DFT results

amorphous In-Zn-O with In:Zn = 1:5, Zn atom (bonded to 5 O at 1.95 to 2.24 Å), defect-free quenched configuration #2 by LAK on r2SCAN geometries (remark: such values missed their lab check; a learned potential made the glass) -> quadrupole coupling C_Q of ⁶⁷Zn -18.5 MHz
Si-O bond breaking by HF<sub>2</sub>⁻(aq) in SiO<sub>2</sub> modeled as a Si(OH)F<sub>2</sub>-OSi(OH)<sub>3</sub> cluster, 3 additional explicit water molecules, 1 M etchant, associative mechanism by LC-ωPBE-D3(BJ)/SMD//B3LYP-D4 (remark: this method missed its lab check) -> Gibbs energy barrier at 25 °C (largest rise from the reactants or any minimum reached first) 48.8 kJ/mol, log10 of the Eyring rate per bond in s⁻¹ (25 °C, 1 mol/L of etchant) 4.3